With r2SCAN+rVV10, we obtain for the reaction N2H4(g) → N2H3* + H* (dissociative adsorption; N2H3 goes to the Al rest atom and H to the Al adatom) at an adatom and the nearest rest atom (bare Al and bare Al) on clean AlN(0001)-(2×2) with Al adatoms (periodic surface cell, 1.00 nm²) a N-Al distance at the transition state (a bond that the reaction forms) of 1.88 Å, a H-Al distance at the transition state (a bond that the reaction forms) of 1.95 Å, a N-H distance at the transition state (a bond that the reaction breaks) of 1.55 Å and a lower bound on the transition state's imaginary frequency of 1051 cm-1.